DFT results

At the transition-state theory on rev-vdW-DF2//r2SCAN+rVV10 level, the reaction [C2H5O]* + Hf(NMe2)4 → NMe2* + [C2H5O]Hf(NMe2)3 (Hf(NMe2)4 = tetrakis(dimethylamido)hafnium) at a full inhibitor layer of ethanol (bound by EtOH + OH* → C2H5O* + H2O; 5.4 per nm²) on amorphous Al2O3 film surface with an areal OH density of 7.2/nm² (1.11 nm² surface unit cell, gas-phase pressure of 10 Pa) (remark: not checked against measurements; from a constrained structure, not a true saddle; in the adsorbed product the ligand only bridges to the surface; one patch of a glass that a learned potential made; the products lie above the transition state; the separated products may be too high; the slab has a lower form; with estimated vibrations) shows a log10 of the site-normalised net rate (s⁻¹) at 150 °C, parallel reactions not considered of -13.3, a log10 of the site-normalised net rate (s⁻¹) at 250 °C, parallel reactions not considered of -11.8 and a log10 of the site-normalised net rate (s⁻¹) at 350 °C, parallel reactions not considered of -10.7.

According to HSE06 on r2SCAN geometries, an In atom (bonded to 5 O; 3.46 Å from the defect) at an O vacancy (charge +2; the missing O was bonded to 2 Ga and 1 Zn; nearest metals Ga at 2.3 Å, Zn at 2.4 Å, Ga at 2.4 Å, Ga at 3.1 Å and In at 3.5 Å) in amorphous InGaZnO4 (remark: such values missed their lab check, which had only other elements; a learned potential made the glass) has a QCC C_Q for In-115 of 166 MHz.

According to r2SCAN molecular dynamics, the N primary knock-on atom (PKA) in Si3N4 (silicon nitride) (β-Si3N4, 182-atom supercell, T = 0 K, site not on a 3-fold axis, coordinated by 3 Si, initial velocity ≈3° from [-1010] and 55° from the vector to a bonded atom, N lying 4.1 Å along and 0.5 Å off the recoil line) (remark: not checked against measurements; from the kinematics of one head-on collision with a free atom) has a lowest H ion impact energy that can deliver the threshold recoil for any residual damage of 65.5 eV, a lowest He ion impact energy that can deliver the threshold recoil for any residual damage of 23.7 eV, a lowest B ion impact energy that can deliver the threshold recoil for any residual damage of 16.7 eV, a lowest F ion impact energy that can deliver the threshold recoil for any residual damage of 16.8 eV, a lowest Ar ion impact energy that can deliver the threshold recoil for any residual damage of 21.3 eV and a lowest As ion impact energy that can deliver the threshold recoil for any residual damage of 30.9 eV.

According to r2SCAN+rVV10, wurtzite AlN with Hf on 4.17% of the cation sites and C on 4.17% of the anion sites (stress-free, one quasi-random Al46Hf2C2N46 cell, uniform polarization reversal through the layered hexagonal structure) (remark: not checked against measurements) has a barrier height for polarization switching of 205.2 meV per formula unit, an E_reversed − E_initial (dopants fixed in place) of 7.3 meV per formula unit and a Psp (half the switching charge along c) of 129.7 μC/cm2.

According to HSE06 (partly with r2SCAN force constants) + T-matrix and Boltzmann transport, interstitial Fe in diamond cubic Si [Fd-3m] (charge +1, 3 unpaired electrons, no free-carrier scattering, 1e20 defects/cm³) (remark: the same calculation in r2SCAN missed its lab check on dopants that give free carriers; leaves out scattering by the defect's spin or reorientation; rough, as its electronic state depends on the k-points) has a loss of lattice thermal conductivity (LTC) at 300 K of 52 % and an increase in thermal resistivity at 300 K of 6.1 m K/kW.

According to B3LYP-D4/C-PCM, the second transition state in the aqueous cleavage of the Si-N bond of SiF2-NH in the ring SiF2NH(SiH2NH)2 (a cluster model of silicon nitride) by HF2⁻ (3 further explicit waters, etchant at 1 mol/L, associative path; at this point: Si-O forms and H transfer) has a Si-N bond distance (bond to the leaving group) of 1.803 Å, a modulus of the imaginary frequency ωi of 87 cm-1, a length of the forming Si–O bond of 2.654 Å and a ∠(incoming group···central atom–leaving group) of 172 °.

According to HSE06 on r2SCAN geometries, an O atom (bonded to 1 In and 2 Ga; 2.29 Å from the defect) at interstitial H (charge -1; as H on metal; nearest metals In at 1.8 Å, In at 1.9 Å, Ga at 2.8 Å, Ga at 3.0 Å and Ga at 3.7 Å) in amorphous In-Ga mixed oxide with a molar In-to-Ga ratio of 3:1 (remark: such values missed their lab check; a learned potential made the glass; usually not the lowest form at this charge) has a ¹⁷O quadrupolar coupling constant C_Q of -5.81 MHz.

According to r²SCAN, an O atom (bonded to 1 Ga and 3 Zn; 3.84 Å from the defect) at an O vacancy (charge 0; the missing O was bonded to 1 Ga and 3 Zn; nearest metals Ga at 1.6 Å, Zn at 1.8 Å, Zn at 2.5 Å, Zn at 2.7 Å and Ga at 3.6 Å) in amorphous Ga-Zn mixed oxide with a molar Ga-to-Zn ratio of 1:1 (remark: such values missed their lab check; a learned potential made the glass) has a ¹⁷O quadrupolar coupling constant C_Q of 4.16 MHz and an asymmetry ηQ of the quadrupole coupling tensor of 0.70.

At the vdW-DF2 level, SiH2Cl2(ads) on clean Mo(110) (not dissociated, surface concentration 0.89E14 cm-2) (remark: at best metastable, as a reacted form is lower in r2SCAN+rVV10) shows a shortest bond from adsorbate Si to surface Mo of 2.56 Å.

At the rev-vdW-DF2 level, Co(tmeda) adsorbed on Al/Co-terminated CoAl(110) (tmeda: tetramethylethylenediamine) shows a Bader charge on the adsorbate (net) of 0.14 e, a ΔΦ upon adsorption (1 adsorbate per 0.91 nm²) of -2.17 eV and a maximum harmonic vibrational wavenumber of the adsorbate of 3020 cm-1.

At the ωB97M-V/SMD//B3LYP-D4 level, F⁻-induced Si–N bond scission in the SiCN model cluster Si(CH3)(OH)2-NHSiH3 in water (plus 3 explicit H2O, etchant conc. 1 M, proceeding associatively) (remark: this method missed its lab check; ωB97M-V's Si-N barriers are far below those from measured etch rates) shows a contribution of the gas-phase electronic energy to Δ‡G at T = 25 °C of -62.6 kJ mol⁻¹, a continuum solvation contribution to ΔG‡ at 25 °C of 68.9 kJ mol⁻¹, a zero-point vibrational energy (ZPVE) contribution to the Gibbs energy of activation at 25 °C of 7.6 kJ mol⁻¹, a ΔH‡_thermal (25 °C, excl. ZPE) of -7.0 kJ mol⁻¹ and an entropic component of the activation free energy (−TΔS, 25 °C) of 71.2 kJ mol⁻¹.

At the ωB97X-D3(BJ) level, gaseous InCl3(py)⁻ (doublet, anion of: trichloro(pyridine)indium) shows a Hirshfeld partial charge on indium of 0.55 e, a Hirshfeld charge per Cl atom of -0.35 e, a Hirshfeld charge on the pyridine ligand of -0.48 e, a spin population (Hirshfeld) of the indium atom of 0.02, an integrated spin density on each Cl atom (Hirshfeld partitioning) of 0.00 and a Hirshfeld spin population on the pyridine ligand of 0.98.